Simulation summary

crystalline Nb3ScN4 on amorphous Al2O3 with 2 O/nm² between them | r²SCAN with HSE06 band edges (remark: a learned potential made the glass; doubtful) | φBp 3.868 eV
junction between Ge0.25Si0.75 and Ge0.875Si0.125 on Ge0.25Si0.75(001) | HSE06 + spin-orbit coupling | conduction band discontinuity ΔEc (positive if higher in Ge0.875Si0.125) 0.285 eV | valence band discontinuity ΔEv (positive if higher in Ge0.25Si0.75) -0.651 eV | calculated band gap of Ge0.25Si0.75 1.020 eV | calculated band gap of Ge0.875Si0.125 0.654 eV
RuSi(100) on top of MgTa2O6(100) | r²SCAN+rVV10 with HSE06 band edges | valence band discontinuity ΔEv (positive if higher in RuSi) 3.16 eV | conduction band discontinuity ΔEc (positive if higher in RuSi) -0.59 eV
Pb(111) on PbF2(111) (fluorite structure) | r²SCAN+rVV10 | film–substrate separation 2.82 Å
AlInN2(010) [wurtzite (10-10)]/Nb2O5(100) junction | r²SCAN+rVV10 | interface separation energy 1.37 J/m2 | smallest cross-interface atomic separation 2.08 Å | interface dipole Δ -1.26 eV
TaRuSb(110)/YF3(010) junction | r²SCAN+rVV10 | interface separation energy 0.98 J/m2 | smallest cross-interface atomic separation 2.07 Å | interface dipole Δ 0.36 eV
Pd(111)/rutile-structured ZnF2(100) | r²SCAN+rVV10 | film–substrate separation 2.15 Å
NdGa2(10-12) on ZnRh2O4(100) | r²SCAN+rVV10 with HSE06 band edges (remark: this method failed a lab check: a barrier's change between two metals on one substrate; 4f levels left out) | φBn 1.41 eV | φBp 1.53 eV